DFT results

When the reaction Hf(NEtMe)4 → Hf(NEtMe)3* + NEtMe* (Hf(NEtMe)4 = tetrakis(ethylmethylamido)hafnium) at a full inhibitor layer of ethanol (bound by EtOH → C2H5O* + ½ H2; 4.7 per nm²) on pristine Cu(111) (10 Pa gas pressure, 1.48 nm² cell) is calculated with transition-state theory on optB88-vdW//r2SCAN+rVV10 (remark: not checked against measurements; from a constrained structure, not a true saddle; the inhibitors move aside, over an unknown barrier; with estimated vibrations), the log10 of the rate constant of the reaction from the adsorbed state in s⁻¹ (250 °C) is 2.0. We ran RPBE on tungsten carbide (WC) (P-6m2, no. 187) (structure type WC, tensile axis ∥ [2-1-10], other σij = 0) (remark: not checked against measurements) and found that its engineering tensile strain at the peak stress is 25 %.